{"compound": "Mg2V3O8", "space_group": "C2/m", "method": "r2SCAN+U shifted to the HSE06 gap", "refractive index at 589 nm (at 4° from a)": 2.10, "refractive index at 589 nm (along b)": 2.28, "refractive index at 589 nm (nearly perpendicular to the ab plane)": 2.54}
{"compound": "MnFe2Br8", "space_group": "C2/m", "method": "r2SCAN+U+rVV10 shifted to the HSE06 gap", "refractive index at 589 nm (along b)": 2.06, "refractive index at 589 nm (at 26° from c)": 2.26, "refractive index at 589 nm (at 29° from a)": 2.30}
{"compound": "KSi2O4(OH) (potassium hydrogen disilicate)", "space_group": "C2/m", "expt.": "KSi2O4(OH) (orthorhombic): refractive index 1.53 (anisotropic crystal)", "method": "r2SCAN shifted to the HSE06 gap", "refractive index at 589 nm (at 54° from c)": 1.49, "refractive index at 589 nm (along b)": 1.50, "refractive index at 589 nm (at 20° from a)": 1.53}
{"compound": "Cu3Mo2O9", "space_group": "P-1", "method": "r2SCAN shifted to the HSE06 gap", "refractive index at 589 nm (at 4° from b)": 2.06, "refractive index at 589 nm (at 35° from a)": 2.19, "refractive index at 589 nm (at 32° from c)": 2.23}
{"compound": "Na2AgPbCl8", "space_group": "P-1", "method": "r2SCAN+rVV10 shifted to the HSE06 gap", "refractive index at 589 nm (at 41° from c)": 1.84, "refractive index at 589 nm (at 29° from b)": 1.95, "refractive index at 589 nm (at 49° from c)": 2.34}
{"compound": "NiCoTeO6", "space_group": "P42nm", "method": "r2SCAN+U shifted to the HSE06 gap", "refractive index at 589 nm (across c)": 2.20, "refractive index at 589 nm (along c)": 2.40}
{"compound": "WCl5 (tungsten pentachloride)", "space_group": "C2/m", "method": "r2SCAN+U+rVV10 shifted to the HSE06 gap", "refractive index at 589 nm (at 21° from a)": 2.25, "refractive index at 589 nm (along b)": 2.27, "refractive index at 589 nm (at 15° from c)": 2.44}
{"compound": "LaAgTeSe", "space_group": "P21/c", "method": "r2SCAN+rVV10 shifted to the HSE06 gap", "refractive index at 589 nm (perpendicular to the bc plane)": 3.62, "refractive index at 589 nm (along b)": 3.69, "refractive index at 589 nm (along c)": 3.86}